Calculated properties

reaction Ir(C2H4)2(Cp)* → Ir(cyclo[CCHCHCHCH])(C2H4)2* + H* on Ir(111) precovered with 1.2 (Cp) per nm², slab area 1.61 × 10⁻¹⁴ cm² per cell | r2SCAN+rVV10//rev-vdW-DF2 (remark: the same calculation in rev-vdW-DF2 missed its lab check on clean surfaces' barriers; any barrier to entering the layer is left out) | E_a,app (from the gas-phase reactant): -0.90 eV
reaction Mo((CH3)3CN)2(N(CH3)2)2* → Mo((CH3)3CN)2(N(CH3)2)* + N(CH3)2* on Mo(321) precovered with 1.8 (CH3)3CN per nm², slab area 1.67 × 10⁻¹⁴ cm² per cell | r2SCAN+rVV10//rev-vdW-DF2 (remark: the same calculation in rev-vdW-DF2 missed its lab check on clean surfaces' barriers) | E_a,app (from the gas-phase reactant): -4.03 eV | transition-state energy relative to that on the clean surface, both referenced to the gas phase: 1.15 eV